According to PET-OMat-S (machine-learned potential), MoCrNaS4 (P2/m, no. 10) (remark: without LO-TO splitting) has a top optical phonon of 358 cm⁻¹.
According to r2SCAN meta-GGA, NiMo (P4/mmm, no. 123) ((001) plane strained biaxially by +0.8%) (remark: without LO-TO splitting) has a top optical phonon of 237 cm⁻¹.